We ran PBEsol on TiTa2Mo [Immm] and found that its DOS within ~0.4 eV of EF is 1.159 states/eV per atom.
When tetragonal HfTiZn2 [P4/mmm] is calculated with r2SCAN, the DOS within ~0.4 eV of EF is 0.791 states/eV per atom and the ω_max(Γ) of the simulation cell is 267.4 1/cm.
We ran r2SCAN+rVV10 on rhombohedral AuNiO2 [R-3m] and found that its DOS within ~0.4 eV of EF is 0.448 states/eV per atom, its near-EF spin polarization is 68.89 % and its highest spin magnetic moment among all atomic sites is 1.141 μ_B.
We ran LDA on monoclinic Sn5GeSi3C3 [Cm] ((010) plane strained biaxially by +2%, remaining dimensions unchanged) and found that its DOS within ~0.4 eV of EF is 0.105 states/eV per atom, its strain-induced change in total energy is 10.96 meV/atom and its average in-plane stress (σxx + σyy)/2 (tensile > 0) is 4.272 GPa.
When Sc4As3S [Cmmm] is calculated with HSE06, the DOS within ~0.4 eV of EF is 0.210 states/eV per atom.
When tetragonal SrRu2GeP [I4mm] is calculated with r2SCAN+SOC, the DOS within ~0.4 eV of EF is 0.438 states/eV per atom.
When YAgCuIn [Imm2] is calculated with r2SCAN+D3(BJ)-ATM+SOC, the DOS within ~0.4 eV of EF is 0.335 states/eV per atom.
When Y10PN [P2/m] (+3% biaxial strain in the (001) plane) is calculated with PBEsol, the DOS within ~0.4 eV of EF is 1.306 states/eV per atom, the strain-induced change in total energy is 17.41 meV/atom and the average in-plane stress (σxx + σyy)/2 (tensile > 0) is 3.137 GPa.
When orthorhombic Ta3MoAu2 [Amm2] is calculated with HSE06, the DOS within ~0.4 eV of EF is 0.463 states/eV per atom and the ω_max(Γ) of the simulation cell is 209.1 1/cm.
We ran vdW-DF-cx on hexagonal TiO [P-6m2] and found that its DOS within ~0.4 eV of EF is 0.099 states/eV per atom.
When orthorhombic Cs2ZnCl3F2 [Amm2] is calculated with MS-B86bl, the DOS within ~0.4 eV of EF is 1.313 states/eV per atom.
When MgCuPtZn3 [Amm2] is calculated with r2SCAN, the DOS within ~0.4 eV of EF is 0.340 states/eV per atom, the ω_max(Γ) of the simulation cell is 305.1 1/cm and the mixing enthalpy with respect to P6/mmm MgPt2Zn3 and P6/mmm MgCu2Zn3 is -26.54 meV/atom.